Calculated properties

| compound | space group | method | energy of mixing from CsMgBi and RbMgBi in the P4/nmm structure [meV/atom] |
|---|---|---|---|
| ordered Cs0.5Rb0.5MgBi | P4mm, #99 | r2SCAN+rVV10 | 4.399 |